Calculated properties

| crystal | symmetry | case | method | volume [Å^3/atom] |
|---|---|---|---|---|
| AlNi$_2$O$_4$ | Fd$\bar{3}$m, no. 227 | - | r²SCAN | 9.5 |
| CdGe$_x$Si$_{1-x}$P$_2$ (x = 0.75) | I$\bar{4}$2d, no. 122 | randomly substituted solid solution | r²SCAN | 22.1 |
| Ba3LaIr2O9 | C2/c | - | r²SCAN | 15.4 |
| Ti0.5Sn0.5S2 | Fd-3m | random alloy | r²SCAN | 21.9 |